Computed values

[PBEsol + defect scattering theory] NiSi (space group Pnma, no. 62), one excess Si atom, occupying a Ni site after displacing its Ni atom (remark: not checked against measurements; less reliable, as a host atom has left its site): Tr(Δρ0)/(3c) (c → 0) = 28.1 μΩ cm per at.%
[r2SCAN + defect scattering theory] AlPt (space group P2_13, no. 198), rearranged defect that replaces one Al with N (remark: not checked against measurements; only the initial slope, as a whole at.% may add far less; may not be converged with the cell's size; less reliable, as a host atom has left its site; spin-orbit coupling would change it): residual resistivity per atomic percent in the dilute limit = 192 μΩ cm per at.%
[LAK + defect scattering theory] TiSi2 (space group Fddd, no. 70), interstitial carbon paired with a titanium vacancy, in a hole beside the vacant site, with a the shortest axis and c the longest (remark: not checked against measurements): Tr(Δρ0)/(3c) (c → 0) = 43.4 μΩ cm per at.%
[LAK + defect scattering theory] AlZr3 (space group Pm-3m, no. 221), one excess Zr atom, occupying an Al site after displacing its Al atom (remark: not checked against measurements; a host atom left its site as it relaxed): residual resistivity per atomic percent in the dilute limit = 67.1 μΩ cm per at.%
[r2SCAN + defect scattering theory] AlRu (space group Pm-3m, no. 221), F at a vacancy of Ru near Ru on Al's site (remark: not checked against measurements; it's magnetic in only some functionals): residual resistivity per atomic percent in the dilute limit = 14.4 μΩ cm per at.%
[RPBE + defect scattering theory] ZrAl3 (space group Pm-3m, no. 221), interstitial carbon paired with an aluminum vacancy (remark: not checked against measurements): residual resistivity per atomic percent in the dilute limit = 12.7 μΩ cm per at.%
[PBEsol + defect scattering theory] CoSi2 (space group Fm-3m), added P atom, having taken the site of one Co, which it pushed off (remark: not checked against measurements; a host atom left its site as it relaxed; probably only metastable against splitting into two defects): residual resistivity per atomic percent in the dilute limit = 13.7 μΩ cm per at.%
[r2SCAN + defect scattering theory] PtSi (space group Pnma, no. 62), defect formed when C substituted on the Pt site rearranges (remark: not checked against measurements; the crystal distorts easily, so it may depend on the cell; a host atom left its site as it relaxed): Tr(Δρ0)/(3c) (c → 0) = 41.6 μΩ cm per at.%
[r2SCAN + defect scattering theory] MoAl5 (space group R-3c, no. 167), interstitial nitrogen paired with a molybdenum vacancy (remark: not checked against measurements; probably only metastable against splitting into two defects): Tr(Δρ0)/(3c) (c → 0) = 85.4 μΩ cm per at.%, dρ_0,a/dc (c → 0) = 89.1 μΩ cm per at.%, residual resistivity increase per at.% of defects along [001], dilute limit = 78.0 μΩ cm per at.%
[LAK + defect scattering theory] NbAl3 (space group I4/mmm, no. 139), interstitial nitrogen paired with an aluminum vacancy, V_Al on the 2b site, D0₂₂ type (remark: not checked against measurements; only the initial slope, as a whole at.% may add far less; may not be converged with the cell's size): Tr(Δρ0)/(3c) (c → 0) = 46.1 μΩ cm per at.%
[LAK + defect scattering theory] HfSi (space group Pnma), added Hf atom, having taken the site of one Si, which it pushed off (remark: not checked against measurements; only the initial slope, as a whole at.% may add far less; less reliable, as a host atom has left its site; spin-orbit coupling would change it): Tr(Δρ0)/(3c) (c → 0) = 123 μΩ cm per at.%
[LAK + defect scattering theory] WAl5 (space group P6_322, no. 182), interstitial oxygen paired with an aluminum vacancy, vacancy on the 2d Al site, in a hole beside the vacant site (remark: not checked against measurements; only the initial slope, as a whole at.% may add far less; probably only metastable against splitting into two defects): Tr(Δρ0)/(3c) (c → 0) = 49.6 μΩ cm per at.%